DFT results

formula	symmetry	functional	result
monoclinic Y3SnTe2	#15	r²SCAN+rVV10	volume-normalised absorption cross-section of a small spherical particle in water over 400–700 nm 15 μm²/μm³; volume-normalised absorption cross-section of a small spherical particle in water over 700–1350 nm 9.2 μm²/μm³
tetragonal SrMgGa3	#119	r²SCAN	mean Sr Bader volume 19.8 Å3; mean Mg Bader volume 7.3 Å3; mean Ga Bader volume 27.6 Å3
monoclinic Li4YTaO6	#5	r²SCAN with spin–orbit coupling	valence-band spin splitting 4 meV; spin-orbit-induced spin splitting in the conduction band 0.00 meV; conduction band spin splitting parameter α_c 0.10 eV Å
triclinic C26H16N8O2	#2	r²SCAN+rVV10	NN H–N separation 1.01 angstrom; NN H–O separation 1.02 angstrom; NN C–H separation 1.08 angstrom; NN C–N separation 1.16 angstrom; NN C–O separation 1.32 angstrom; NN C–C separation 1.35 angstrom
Sr2Zn3Ge	Pmm2	r²SCAN	elastic constant C11 102 GPa; elastic constant C12 20.8 GPa; elastic constant C13 29.1 GPa; elastic constant C22 64.9 GPa; elastic constant C23 25.5 GPa; elastic constant C33 94.9 GPa
monoclinic Na3ScCr2O6	#12	r²SCAN+U	average QTAIM charge of Na 0.86 e; average QTAIM charge of Sc 2.05 e; average QTAIM charge of Cr 1.82 e; average QTAIM charge of O -1.38 e
tetragonal La2Au4GaAl3	#115	r²SCAN	unscreened intraband plasma energy 4.81 eV; lowest bare plasma energy over all polarisations 3.37 eV; lowest volume plasmon energy E_p 11.96 eV; localised surface plasmon Q factor (−ε_1/ε_2) for 633 nm light 0.29; absorptance averaged over the solar spectrum in the opaque limit 38 %; daylight transmittance of a 10 nm film 29 %
monoclinic KMgZnBr5	#15	r²SCAN+rVV10	V/N 29.6 Å^3/atom
monoclinic BaCuInP2	#12	r²SCAN	magnitude of e²qQ/h at the Cu site 12.3 MHz; highest ν_NQR(Cu) 6.14 MHz; main component V_zz of the EFG tensor at In 7.38 ×10²¹ V/m²; asymmetry parameter of the electric field gradient at In 0.29; magnitude of e²qQ/h at the In site 138 MHz; highest ν_NQR(In) 22.8 MHz
monoclinic V8MoRu2	#12	r²SCAN	ΔE_f -0.29 eV atom⁻¹
orthorhombic Cs2KSnSb2	#72	HSE	theoretical energy band gap 0.00 eV
tetragonal CoPt4Cu	#123	r²SCAN	number of electrons in occupied 3d states per Co atom 7.6; band center ε_3d − E_F of occupied Co states -2.85 eV; number of electrons in occupied 5d states per Pt atom 9.0; band center ε_5d − E_F of occupied Pt states -3.33 eV; number of electrons in occupied 3d states per Cu atom 9.7; band center ε_3d − E_F of occupied Cu states -2.41 eV